Relaxed structures from a DFT study of the reaction O-H* + Sn(OMe)4 → O-Sn(OMe)3* + MeOH (first ligand exchange) on hydroxylated bixbyite In2O3(111), with 3.4 bridging OH per nm²

They can include metastable forms and reference structures, such as a clean host or a free molecule. Learned potentials proposed many of the starting structures, and made any amorphous part.

A slab (C3H20In48O81Sn), relaxed in r2SCAN+rVV10 with the first 49 atoms held:
153
Lattice="14.3236 0 0 -7.1618 12.4046 0 0 0 27.5" pbc="T T F"
H 4.276 0.312 6.001
H 11.913 3.546 6
H 5.291 8.563 6
H 0.086 6.326 6.257
H -1.729 9.163 6.256
H 1.632 9.319 6.257
O 4.125 0.157 6.938
O 12.12 3.493 6.937
O 5.232 8.755 6.94
O -0.043 6.332 7.211
O 1.694 9.202 7.21
O -1.659 9.272 7.21
O 3.449 5.996 7.621
O -3.697 6.417 7.621
O 0.241 12.394 7.621
O 8.838 3.029 7.812
O 5.363 3.233 7.812
O 7.277 6.14 7.812
O 10.528 0.131 7.859
O 2.008 3.218 7.858
O 8.942 9.053 7.859
In -1.904 5.331 8.169
In 3.492 8.091 8.17
In -1.595 11.385 8.169
In 3.666 1.933 8.328
In 7.031 1.986 8.265
In 10.812 2.209 8.328
In 9.084 5.096 8.264
In 5.364 5.319 8.264
In 7 8.26 8.328
In -0.003 8.269 8.389
In 1.7 5.216 8.525
In -3.497 8.32 8.525
In 1.79 11.269 8.525
In 0.347 2.245 8.673
In -5.394 10.978 8.673
In 5.04 11.583 8.672
O 1.87 0.644 8.817
O 12.826 1.298 8.816
O 6.782 10.46 8.818
O -0.257 4.351 9.133
O 3.517 10.007 9.134
O -3.268 10.448 9.133
O 5.279 0.783 9.196
O 11.002 4.181 9.196
O 5.197 7.437 9.195
O -1.653 7.294 9.305
O 1.667 7.327 9.305
O -0.021 10.185 9.306
O 7.274 2.259 10.343
O 5.418 4.937 10.344
O 8.714 5.207 10.324
O 10.537 1.847 10.515
O 7.461 8.224 10.513
O 3.478 2.356 10.565
O 1.946 4.871 10.723
O -3.902 8.277 10.678
O 1.951 11.64 10.685
O 0.288 2.025 10.846
O -5.554 11.135 10.84
O 5.255 11.639 10.83
In 2.049 0.861 11.156
In 5.395 1.302 11.224
In 12.52 1.341 11.171
In 10.498 4.047 11.208
In 5.599 7.078 11.184
In 6.884 10.191 11.162
In -0.019 4.139 11.313
In -3.571 10.326 11.299
In 3.574 10.332 11.309
In 7.139 4.144 11.376
In 1.778 6.926 11.439
In -2.056 7.395 11.45
In 8.745 1.2 11.451
In 8.915 6.988 11.453
In 0.266 10.491 11.453
In 3.806 4.213 11.563
O -0.275 6.269 11.779
O 1.891 9.004 11.785
O -1.595 9.521 11.761
O 5.195 9.026 11.947
O -3.275 12.374 11.948
O -1.938 3.386 11.962
O 6.856 0.054 12.118
O 10.847 5.935 12.124
O 3.775 6.431 12.087
O 5.534 3.083 12.443
O 8.871 3.332 12.364
O 7.022 6.052 12.357
O 12.59 0.902 13.266
O 1.643 0.981 13.293
O 7.182 10.51 13.282
O 9.125 0.825 13.436
O 0.265 3.981 13.487
O 9.047 7.515 13.454
O -3.853 10.147 13.46
O 3.593 10.667 13.457
O 3.296 4.183 13.698
O -1.845 7.617 13.795
O 0.369 10.203 13.778
In -0.348 6.044 13.948
O 1.54 6.948 13.911
In -1.748 9.673 13.949
In 2.111 9.119 13.966
In 5.388 9.474 14.106
In -3.695 12.239 14.098
In 14.279 0.005 14.229
In -1.719 3.033 14.153
In 3.678 6.223 14.208
In 7.329 0.009 14.312
In -3.655 6.353 14.329
In 10.825 0.174 14.448
In 1.813 2.852 14.36
In 8.973 2.962 14.435
In 7.36 6.361 14.427
In 8.763 9.327 14.481
In 5.319 3.253 14.566
O -2.003 5.059 14.765
O 5.539 5.379 14.816
O 3.81 8.223 14.796
O -1.771 11.589 14.767
O 7.098 2.118 14.871
O 8.979 5.064 14.877
O 3.754 1.742 14.975
O 10.848 2.26 15.035
O 6.932 8.347 15.036
O -5.52 11.398 15.324
O -0.336 1.82 15.354
O 5.417 11.407 15.377
O -4.091 8.128 15.687
O 1.921 11.854 15.666
H 0.196 2.153 16.112
H -5.149 11.67 16.203
H 5.525 11.34 16.332
O 1.748 2.99 16.435
H -4.156 8.018 16.639
H 1.87 12.015 16.613
O 4.975 3.216 16.74
Sn 3.343 2.035 17.037
O 3.164 0.033 17.148
H 6.898 3.478 17.429
C 5.877 3.772 17.69
H 5.802 4.862 17.672
H -2.296 11.456 17.815
C -3.32 11.673 18.138
H -3.849 10.724 18.264
H 5.642 3.402 18.689
O 3.386 2.236 19.012
H 3.464 4.333 19.117
H -3.302 12.192 19.098
H 1.857 3.622 19.339
C 2.924 3.471 19.532
H 3.086 3.463 20.614

A slab (C3H20In48O81Sn), relaxed in r2SCAN+rVV10 with the first 49 atoms held:
153
Lattice="14.3236 0 0 -7.1618 12.4046 0 0 0 27.5" pbc="T T F"
H 4.276 0.312 6.001
H 11.913 3.546 6
H 5.291 8.563 6
H 0.086 6.326 6.257
H -1.729 9.163 6.256
H 1.632 9.319 6.257
O 4.125 0.157 6.938
O 12.12 3.493 6.937
O 5.232 8.755 6.94
O -0.043 6.332 7.211
O 1.694 9.202 7.21
O -1.659 9.272 7.21
O 3.449 5.996 7.622
O -3.696 6.416 7.621
O 0.241 12.394 7.621
O 8.838 3.029 7.812
O 5.363 3.233 7.812
O 7.277 6.14 7.812
O 10.528 0.13 7.859
O 2.008 3.218 7.858
O 8.942 9.052 7.859
In -1.904 5.331 8.169
In 3.492 8.091 8.17
In -1.595 11.385 8.169
In 3.666 1.933 8.328
In 7.031 1.986 8.265
In 10.812 2.209 8.328
In 9.084 5.096 8.264
In 5.364 5.319 8.264
In 7 8.26 8.328
In -0.003 8.269 8.389
In 1.7 5.216 8.525
In -3.497 8.32 8.525
In 1.79 11.269 8.525
In 0.347 2.245 8.673
In -5.394 10.978 8.673
In 5.04 11.583 8.672
O 1.87 0.644 8.817
O 12.826 1.298 8.816
O 6.782 10.46 8.818
O -0.257 4.351 9.133
O 3.517 10.007 9.134
O -3.268 10.448 9.133
O 5.279 0.783 9.196
O 11.002 4.181 9.196
O 5.198 7.437 9.195
O -1.653 7.294 9.305
O 1.667 7.327 9.305
O -0.021 10.185 9.306
O 7.335 2.224 10.344
O 5.453 4.943 10.323
O 8.726 5.171 10.343
O 3.466 2.35 10.512
O 7.451 8.203 10.514
O 10.538 1.834 10.565
O 1.94 4.889 10.677
O -3.898 8.274 10.684
O 1.966 11.656 10.725
O 0.291 2.027 10.839
O -5.549 11.137 10.829
O 5.26 11.643 10.846
In 2.052 0.867 11.162
In 5.39 1.311 11.184
In 12.548 1.345 11.155
In 10.492 4.021 11.223
In 5.565 7.069 11.208
In 6.898 10.173 11.172
In 0 4.15 11.298
In -3.576 10.334 11.309
In 3.583 10.32 11.315
In 7.16 4.112 11.375
In 1.781 6.928 11.449
In 0.271 10.482 11.439
In 3.809 4.228 11.452
In 8.907 6.974 11.451
In -2.061 7.389 11.453
In 8.767 1.19 11.564
O -0.291 6.263 11.761
O 1.867 9.034 11.78
O -1.584 9.539 11.786
O -1.923 3.381 11.945
O -3.257 12.391 11.947
O 5.194 9.035 11.963
O 6.862 0.054 12.087
O 10.845 5.91 12.119
O 3.756 6.427 12.123
O 5.565 3.056 12.356
O 8.88 3.252 12.444
O 6.998 6.017 12.363
O 12.643 0.935 13.295
O 1.626 0.965 13.281
O 7.246 10.454 13.264
O 9.043 7.493 13.434
O 0.295 3.995 13.457
O 3.285 4.078 13.452
O -3.875 10.182 13.455
O 3.579 10.648 13.49
O 9.047 0.763 13.701
O 1.483 6.999 13.795
O -1.863 7.62 13.779
In -0.345 6.053 13.949
In 2.097 9.081 13.949
O 0.371 10.264 13.911
In -1.795 9.672 13.967
In -1.597 3.082 14.092
In -3.741 12.334 14.106
In 7.089 0.072 14.206
In 5.392 9.402 14.155
In 7.175 12.364 14.232
In 3.482 6.064 14.328
In 10.647 6.344 14.311
In 10.94 0.149 14.361
In 5.127 3.195 14.425
In 7.266 6.292 14.436
In 8.757 9.289 14.447
In 1.858 2.925 14.48
In 8.835 2.988 14.57
O 6.888 2.106 14.81
O -1.992 5.073 14.771
O 3.778 8.142 14.764
O -1.87 11.592 14.796
O 8.936 5.093 14.869
O 5.442 5.245 14.875
O 3.624 1.83 15.035
O 10.924 2.395 14.979
O 6.939 8.266 15.034
O 0.044 1.929 15.32
O 5.766 11.197 15.361
O -5.425 11.393 15.376
O 2.16 4.799 15.685
O -4.067 8.142 15.665
H 5.2 11.508 16.104
H -0.378 2.111 16.202
H -5.418 11.517 16.331
O 10.895 0.024 16.437
H 2.295 4.794 16.637
H -4.186 8.014 16.611
O 9.04 2.707 16.746
Sn 10.866 1.882 17.037
O 12.731 2.666 17.178
H -1.642 4.727 17.436
H 7.122 2.437 17.451
C 8.024 2.998 17.705
H 7.801 4.069 17.673
C -1.358 3.819 17.979
H -0.29 3.871 18.211
H 8.367 2.725 18.702
H -1.915 3.769 18.92
O 10.569 1.868 18.999
H 11.451 0.045 19.515
H 12.507 1.462 19.684
C 11.472 1.109 19.78
H 11.178 1.205 20.828

A slab (C3H20In48O81Sn), relaxed in r2SCAN+rVV10 with the first 49 atoms held:
153
Lattice="14.3236 0 0 -7.1618 12.4046 0 0 0 27.5" pbc="T T F"
H 4.276 0.312 6.001
H 11.913 3.546 6
H 5.291 8.563 6
H 0.086 6.326 6.257
H -1.729 9.163 6.256
H 1.632 9.319 6.257
O 4.125 0.157 6.938
O 12.12 3.493 6.937
O 5.232 8.755 6.94
O -0.043 6.332 7.211
O 1.694 9.202 7.21
O -1.659 9.272 7.21
O 3.449 5.996 7.621
O -3.697 6.417 7.621
O 0.241 12.394 7.621
O 8.838 3.029 7.812
O 5.363 3.233 7.812
O 7.277 6.14 7.812
O 10.528 0.131 7.859
O 2.008 3.218 7.858
O 8.942 9.053 7.859
In -1.904 5.331 8.169
In 3.492 8.091 8.17
In -1.595 11.385 8.169
In 3.666 1.933 8.328
In 7.031 1.986 8.265
In 10.812 2.209 8.328
In 9.084 5.096 8.264
In 5.364 5.319 8.264
In 7 8.26 8.328
In -0.003 8.269 8.389
In 1.7 5.216 8.525
In -3.497 8.32 8.525
In 1.79 11.269 8.525
In 0.347 2.245 8.673
In -5.394 10.978 8.673
In 5.04 11.583 8.672
O 1.87 0.644 8.817
O 12.826 1.298 8.816
O 6.782 10.46 8.818
O -0.257 4.351 9.133
O 3.517 10.007 9.134
O -3.268 10.448 9.133
O 5.279 0.783 9.196
O 11.002 4.181 9.196
O 5.197 7.437 9.195
O -1.653 7.294 9.305
O 1.667 7.327 9.305
O -0.021 10.185 9.306
O 7.326 2.216 10.338
O 5.467 4.938 10.317
O 8.708 5.194 10.325
O 10.555 1.831 10.53
O 3.475 2.34 10.511
O 7.452 8.217 10.526
O 1.938 4.886 10.676
O -3.895 8.286 10.697
O 1.95 11.643 10.704
O 0.303 2.022 10.84
O -5.554 11.136 10.849
O 5.239 11.648 10.85
In 12.556 1.353 11.135
In 2.063 0.867 11.164
In 5.412 1.285 11.197
In 10.502 4.036 11.201
In 5.572 7.069 11.202
In 6.883 10.193 11.159
In 0.01 4.143 11.305
In -3.563 10.331 11.331
In 3.548 10.323 11.341
In 7.165 4.119 11.373
In 3.816 4.224 11.423
In 0.243 10.496 11.434
In 8.778 1.194 11.5
In 1.777 6.943 11.466
In 8.904 6.978 11.458
In -2.061 7.386 11.463
O -0.288 6.248 11.755
O -1.578 9.548 11.844
O -1.923 3.386 11.935
O 1.819 9.066 11.873
O 5.185 9.051 11.922
O -3.255 12.386 11.947
O 10.815 5.911 12.105
O 3.76 6.423 12.076
O 6.882 0.04 12.158
O 5.582 3.039 12.349
O 8.901 3.291 12.38
O 6.992 6.02 12.378
O 1.662 0.983 13.306
O 12.704 0.95 13.267
O 7.176 10.494 13.307
O 3.322 4.075 13.426
O 9.134 0.814 13.54
O 0.282 3.949 13.48
O 9.009 7.48 13.456
O -3.889 10.202 13.496
O 3.598 10.657 13.547
O -1.91 7.551 13.707
O 1.512 6.92 13.782
In -0.354 6.033 13.94
In -1.656 3.068 14.096
In 2.121 9.009 14.088
In 5.394 9.402 14.086
In -1.836 9.614 14.071
In -3.682 12.352 14.117
In 0.03 0.001 14.219
O 0.324 10.121 14.223
In 7.185 0.225 14.312
In 10.947 0.217 14.33
In 3.521 6.033 14.289
In 10.647 6.333 14.305
In 5.2 3.225 14.422
In 1.902 2.942 14.462
In 9 2.985 14.472
In 7.289 6.3 14.456
In 8.758 9.29 14.472
O 3.906 8.062 14.658
O 7.039 2.299 14.811
O -1.999 5.042 14.779
O -1.821 11.637 14.796
O 8.976 5.06 14.88
O 5.472 5.262 14.886
O 3.681 1.861 15.029
O 10.931 2.253 15.007
O 6.932 8.315 15.047
O 0.034 1.947 15.393
O -5.492 11.416 15.41
O 5.46 11.53 15.4
O 2.219 4.761 15.711
O -4.197 8.073 15.683
O 1.035 12.145 16.077
O -1.38 9.152 16.232
H -0.111 1.962 16.345
H -0.217 7.403 16.293
O 1.742 9.067 16.266
H -3.667 8.41 16.411
Sn 0.237 10.421 16.423
H -5.423 11.529 16.364
H 5.481 11.457 16.36
H 2.511 4.652 16.621
H -1.956 7.197 16.596
C -1.104 7.856 16.764
H 2.183 7.246 17.14
C 2.354 8.315 17.308
H 3.43 8.495 17.311
H -0.907 7.935 17.836
H 1.921 8.596 18.271
O -0.016 10.347 18.39
H 0.756 12.255 18.787
C 0.739 11.239 19.192
H 1.781 10.903 19.303
H 0.287 11.266 20.188

A slab (C4H24In48O82Sn), relaxed in r2SCAN+rVV10 with the first 49 atoms held:
159
Lattice="14.3236 0 0 -7.1618 12.4046 0 0 0 27.5" pbc="T T F"
H 4.276 0.312 6.001
H 11.913 3.546 6
H 5.291 8.563 6
H 0.086 6.326 6.257
H -1.729 9.163 6.256
H 1.632 9.319 6.257
O 4.125 0.157 6.938
O 12.12 3.493 6.937
O 5.232 8.755 6.94
O -0.043 6.332 7.211
O 1.694 9.202 7.21
O -1.659 9.272 7.21
O 3.449 5.996 7.621
O -3.697 6.417 7.621
O 0.241 12.394 7.621
O 8.838 3.029 7.812
O 5.363 3.233 7.812
O 7.277 6.14 7.812
O 10.528 0.131 7.859
O 2.008 3.218 7.858
O 8.942 9.053 7.859
In -1.904 5.331 8.169
In 3.492 8.091 8.17
In -1.595 11.385 8.169
In 3.666 1.933 8.328
In 7.031 1.986 8.265
In 10.812 2.209 8.328
In 9.084 5.096 8.264
In 5.364 5.319 8.264
In 7 8.26 8.328
In -0.003 8.269 8.389
In 1.7 5.216 8.525
In -3.497 8.32 8.525
In 1.79 11.269 8.525
In 0.347 2.245 8.673
In -5.394 10.978 8.673
In 5.04 11.583 8.672
O 1.87 0.644 8.817
O 12.826 1.298 8.816
O 6.782 10.46 8.818
O -0.257 4.351 9.133
O 3.517 10.007 9.134
O -3.268 10.448 9.133
O 5.279 0.783 9.196
O 11.002 4.181 9.196
O 5.197 7.437 9.195
O -1.653 7.294 9.305
O 1.667 7.327 9.305
O -0.021 10.185 9.306
O 7.336 2.219 10.342
O 5.474 4.934 10.315
O 8.724 5.193 10.336
O 10.544 1.831 10.543
O 3.467 2.351 10.501
O 7.469 8.203 10.517
O 1.922 4.885 10.679
O -3.871 8.29 10.709
O 1.955 11.651 10.706
O 0.282 2.02 10.84
O -5.549 11.126 10.839
O 5.247 11.645 10.844
In 2.043 0.867 11.133
In 6.891 10.184 11.141
In 5.399 1.297 11.187
In 12.535 1.338 11.169
In 10.507 4.042 11.205
In 5.581 7.063 11.199
In -0.009 4.139 11.31
In -3.546 10.329 11.346
In 3.555 10.325 11.337
In 7.169 4.113 11.373
In 3.808 4.231 11.413
In 0.236 10.513 11.405
In 8.78 1.19 11.54
In 1.766 6.943 11.462
In 8.922 6.98 11.46
In -2.039 7.415 11.493
O -0.301 6.244 11.772
O 5.199 9.043 11.897
O 1.787 9.077 11.879
O -1.548 9.558 11.926
O -3.285 12.395 11.904
O -1.937 3.375 11.954
O 6.878 0.052 12.117
O 10.846 5.922 12.123
O 3.758 6.419 12.053
O 5.575 3.041 12.348
O 8.909 3.284 12.395
O 7 6.015 12.378
O 12.626 0.928 13.313
O 1.613 0.994 13.276
O 7.198 10.486 13.278
O 3.305 4.076 13.418
O 0.256 3.94 13.483
O 9.027 7.467 13.461
O -3.903 10.18 13.487
O 3.619 10.635 13.497
O 9.059 0.793 13.631
O 1.52 6.934 13.744
O -1.855 7.588 13.79
In -0.332 6.022 13.965
In -1.699 3.041 14.118
In 2.163 9.014 14.057
In 5.421 9.413 14.066
In -3.771 12.362 14.054
In -1.836 9.64 14.218
In 7.15 12.401 14.201
In 7.09 0.241 14.275
In 3.52 6.038 14.266
In -3.656 6.337 14.314
In 5.163 3.23 14.415
In 8.757 9.291 14.449
O 0.517 10.378 14.399
In 10.861 0.119 14.49
In 1.873 2.947 14.456
In 8.988 2.987 14.484
In 7.288 6.294 14.451
O 3.948 8.054 14.6
O -1.903 11.694 14.596
O 7.01 2.319 14.817
O -1.997 5.038 14.791
O 8.979 5.068 14.907
O 5.464 5.263 14.883
O 3.64 1.861 15.023
O 10.891 2.233 15.059
O 6.955 8.31 15.054
O 0.013 1.942 15.394
O -5.505 11.432 15.385
O 5.527 11.429 15.376
O -4.058 8.167 15.645
O 2.18 4.786 15.674
O 1.711 8.723 16.222
O 2.604 11.563 16.208
H -0.127 1.943 16.347
O -1.135 9.459 16.336
H 5.513 11.297 16.33
H -5.424 11.57 16.334
O 7.268 0.01 16.488
Sn 0.695 10.461 16.492
H 2.357 4.743 16.617
H -1.658 7.471 16.609
H -4.066 8.098 16.603
H 5.224 0.251 16.815
H 2.439 12.302 16.808
H 2.841 7.197 17.006
H 3.581 8.797 17.148
C -1.351 8.343 17.193
C 2.635 8.253 17.199
C 6.18 0.474 17.292
H 6.282 1.555 17.402
H -0.441 8.092 17.743
H -2.134 8.573 17.923
H 2.198 8.363 18.194
H -0.94 12.402 18.274
O 0.713 10.342 18.48
H 1.405 12.259 18.961
H 2.611 10.96 19.096
C 1.546 11.199 19.223
H 1.299 11.089 20.284

A slab (C4H24In48O82Sn), relaxed in r2SCAN+rVV10 with the first 49 atoms held:
159
Lattice="14.3236 0 0 -7.1618 12.4046 0 0 0 27.5" pbc="T T F"
H 4.276 0.312 6.001
H 11.913 3.546 6
H 5.291 8.563 6
H 0.086 6.326 6.257
H -1.729 9.163 6.256
H 1.632 9.319 6.257
O 4.125 0.157 6.938
O 12.12 3.493 6.937
O 5.232 8.755 6.94
O -0.043 6.332 7.211
O 1.694 9.202 7.21
O -1.659 9.272 7.21
O 3.449 5.996 7.621
O -3.697 6.417 7.621
O 0.241 12.394 7.621
O 8.838 3.029 7.812
O 5.363 3.233 7.812
O 7.277 6.14 7.812
O 10.528 0.131 7.859
O 2.008 3.218 7.858
O 8.942 9.053 7.859
In -1.904 5.331 8.169
In 3.492 8.091 8.17
In -1.595 11.385 8.169
In 3.666 1.933 8.328
In 7.031 1.986 8.265
In 10.812 2.209 8.328
In 9.084 5.096 8.264
In 5.364 5.319 8.264
In 7 8.26 8.328
In -0.003 8.269 8.389
In 1.7 5.216 8.525
In -3.497 8.32 8.525
In 1.79 11.269 8.525
In 0.347 2.245 8.673
In -5.394 10.978 8.673
In 5.04 11.583 8.672
O 1.87 0.644 8.817
O 12.826 1.298 8.816
O 6.782 10.46 8.818
O -0.257 4.351 9.133
O 3.517 10.007 9.134
O -3.268 10.448 9.133
O 5.279 0.783 9.196
O 11.002 4.181 9.196
O 5.197 7.437 9.195
O -1.653 7.294 9.305
O 1.667 7.327 9.305
O -0.021 10.185 9.306
O 7.337 2.216 10.342
O 5.472 4.933 10.315
O 8.723 5.186 10.336
O 10.544 1.829 10.543
O 3.464 2.351 10.5
O 7.469 8.199 10.513
O 1.921 4.89 10.68
O -3.872 8.292 10.708
O 1.957 11.651 10.707
O 0.282 2.022 10.841
O -5.548 11.123 10.84
O 5.253 11.644 10.841
In 2.042 0.866 11.133
In 6.892 10.18 11.138
In 5.394 1.297 11.186
In 12.534 1.337 11.169
In 10.506 4.041 11.207
In 5.582 7.056 11.195
In -0.011 4.143 11.31
In 3.559 10.327 11.335
In 7.168 4.106 11.374
In 3.806 4.232 11.414
In -3.547 10.328 11.353
In 0.238 10.512 11.405
In 8.783 1.188 11.545
In 1.766 6.944 11.465
In 8.922 6.976 11.452
In -2.044 7.419 11.496
O -0.306 6.251 11.774
O 5.201 9.034 11.892
O 1.792 9.079 11.883
O -1.547 9.56 11.925
O -3.289 12.393 11.908
O -1.936 3.375 11.95
O 6.877 0.054 12.109
O 10.844 5.923 12.123
O 3.76 6.426 12.063
O 5.569 3.04 12.346
O 8.91 3.276 12.399
O 6.997 6.006 12.375
O 12.617 0.926 13.312
O 1.607 0.992 13.273
O 7.195 10.481 13.276
O 3.3 4.082 13.415
O 9.017 7.468 13.447
O 0.252 3.949 13.484
O -3.893 10.172 13.504
O 3.645 10.644 13.484
O 9.052 0.782 13.644
O 1.518 6.928 13.741
O -1.872 7.603 13.808
In -0.347 6.033 13.963
In -1.701 3.043 14.113
In 2.149 9.026 14.06
In 5.419 9.401 14.051
In -3.781 12.362 14.061
In -1.804 9.662 14.219
In 7.141 12.4 14.189
In 7.073 0.258 14.262
In 3.51 6.047 14.273
In 10.657 6.344 14.32
In 5.151 3.238 14.412
In 7.283 6.291 14.445
In 8.754 9.286 14.447
O 0.481 10.359 14.38
In 10.85 0.126 14.507
In 1.866 2.95 14.452
In 8.984 2.989 14.493
O 3.927 8.076 14.642
O -1.91 11.717 14.606
O 7.001 2.335 14.805
O -2.008 5.039 14.778
O 8.971 5.069 14.911
O 5.452 5.273 14.884
O 3.631 1.867 15.023
O 10.89 2.235 15.049
O 6.944 8.305 15.05
O 0.006 1.943 15.387
O -5.516 11.43 15.382
O 5.535 11.435 15.406
O 2.19 4.771 15.69
O -4.145 8.114 15.697
O 2.647 11.337 16.13
O 1.574 8.651 16.186
H -0.135 1.955 16.34
H -5.416 11.569 16.33
O 7.348 0.015 16.431
O -1.194 9.529 16.379
H 3.307 10.694 16.411
H 5.675 11.357 16.356
Sn 0.681 10.456 16.493
H 2.467 4.666 16.605
H -4.386 7.917 16.606
H -0.872 7.479 16.668
H 5.336 0.373 16.848
H 3.361 7.996 17.018
H 1.986 6.878 17.137
C 2.284 7.93 17.19
C -1.312 8.349 17.172
C 6.324 0.544 17.28
H -2.367 8.144 17.35
H 6.493 1.618 17.375
H -0.805 8.491 18.129
H 2.032 8.322 18.178
H 6.382 0.071 18.262
O 0.764 10.362 18.477
H 1.683 12.229 18.733
H 2.661 10.831 19.205
C 1.635 11.226 19.173
H 1.279 11.318 20.204

A slab (C4H24In48O82Sn), relaxed in r2SCAN+rVV10 with the first 49 atoms held:
159
Lattice="14.3236 0 0 -7.1618 12.4046 0 0 0 27.5" pbc="T T F"
H 4.276 0.312 6.001
H 11.913 3.546 6
H 5.291 8.563 6
H 0.086 6.326 6.257
H -1.729 9.163 6.256
H 1.632 9.319 6.257
O 4.125 0.157 6.938
O 12.12 3.493 6.937
O 5.232 8.755 6.94
O -0.043 6.332 7.211
O 1.694 9.202 7.21
O -1.659 9.272 7.21
O 3.449 5.996 7.621
O -3.697 6.417 7.621
O 0.241 12.394 7.621
O 8.838 3.029 7.812
O 5.363 3.233 7.812
O 7.277 6.14 7.812
O 10.528 0.131 7.859
O 2.008 3.218 7.858
O 8.942 9.053 7.859
In -1.904 5.331 8.169
In 3.492 8.091 8.17
In -1.595 11.385 8.169
In 3.666 1.933 8.328
In 7.031 1.986 8.265
In 10.812 2.209 8.328
In 9.084 5.096 8.264
In 5.364 5.319 8.264
In 7 8.26 8.328
In -0.003 8.269 8.389
In 1.7 5.216 8.525
In -3.497 8.32 8.525
In 1.79 11.269 8.525
In 0.347 2.245 8.673
In -5.394 10.978 8.673
In 5.04 11.583 8.672
O 1.87 0.644 8.817
O 12.826 1.298 8.816
O 6.782 10.46 8.818
O -0.257 4.351 9.133
O 3.517 10.007 9.134
O -3.268 10.448 9.133
O 5.279 0.783 9.196
O 11.002 4.181 9.196
O 5.197 7.437 9.195
O -1.653 7.294 9.305
O 1.667 7.327 9.305
O -0.021 10.185 9.306
O 7.337 2.215 10.343
O 5.475 4.933 10.314
O 8.724 5.19 10.336
O 10.545 1.83 10.543
O 3.466 2.349 10.499
O 7.469 8.202 10.515
O 1.92 4.886 10.678
O -3.87 8.293 10.71
O 1.957 11.651 10.704
O 0.282 2.021 10.841
O -5.548 11.125 10.84
O 5.247 11.645 10.844
In 2.043 0.867 11.133
In 6.892 10.184 11.14
In 5.399 1.294 11.188
In 12.535 1.337 11.17
In 10.508 4.042 11.206
In 5.58 7.063 11.199
In -0.009 4.141 11.312
In 3.554 10.324 11.339
In 7.169 4.11 11.373
In 3.807 4.23 11.408
In -3.547 10.329 11.351
In 0.239 10.512 11.4
In 8.783 1.189 11.542
In 1.763 6.945 11.463
In 8.922 6.979 11.456
In -2.04 7.418 11.495
O -0.302 6.247 11.774
O 5.201 9.044 11.897
O 1.786 9.078 11.885
O -1.547 9.565 11.925
O -3.287 12.395 11.906
O -1.935 3.374 11.953
O 3.756 6.417 12.05
O 6.879 0.048 12.119
O 10.846 5.924 12.122
O 5.572 3.039 12.345
O 8.911 3.281 12.395
O 6.998 6.012 12.375
O 12.626 0.926 13.314
O 1.613 0.996 13.276
O 7.203 10.485 13.276
O 3.302 4.071 13.411
O 0.255 3.946 13.487
O 9.022 7.469 13.452
O -3.894 10.181 13.503
O 3.613 10.634 13.5
O 9.058 0.786 13.632
O 1.517 6.935 13.745
O -1.855 7.603 13.79
In -0.34 6.032 13.97
In -1.699 3.041 14.116
In 2.161 9.009 14.07
In 5.423 9.419 14.063
In -3.773 12.37 14.056
In -1.807 9.656 14.213
In 7.151 12.401 14.199
In 7.089 0.252 14.276
In 3.513 6.032 14.26
In -3.657 6.342 14.316
In 5.158 3.233 14.412
In 7.286 6.295 14.448
In 8.758 9.287 14.449
O 0.495 10.335 14.423
In 10.858 0.117 14.497
In 1.87 2.952 14.46
In 8.991 2.991 14.485
O 3.952 8.049 14.582
O -1.905 11.715 14.602
O 7.01 2.332 14.804
O -2.004 5.038 14.779
O 8.977 5.07 14.906
O 5.46 5.266 14.88
O 3.636 1.867 15.03
O 10.892 2.232 15.057
O 6.952 8.311 15.054
O 0.013 1.941 15.395
O -5.506 11.432 15.39
O 5.53 11.425 15.373
O 2.19 4.793 15.673
O -4.081 8.125 15.656
O 2.626 11.518 16.205
H -0.131 1.945 16.347
O 1.709 8.724 16.252
H 5.51 11.277 16.324
H -5.446 11.584 16.339
O -1.185 9.557 16.386
O 7.326 0.035 16.466
Sn 0.707 10.472 16.511
H 2.394 4.759 16.611
H -4.147 8.011 16.607
H 3.529 7.899 16.746
H 5.31 0.336 16.916
H 2.528 12.201 16.882
H -3.015 10.336 16.987
C 2.629 8.259 17.242
C 6.303 0.598 17.29
H 6.413 1.683 17.259
C -2.151 9.8 17.398
H 2.163 7.45 17.814
H -2.494 8.851 17.824
H 2.902 9.064 17.93
H -1.728 10.403 18.204
H 6.431 0.243 18.314
O 0.798 10.539 18.496
H 0.097 8.572 18.733
C 0.483 9.428 19.302
H 1.368 9.088 19.853
H -0.284 9.709 20.035
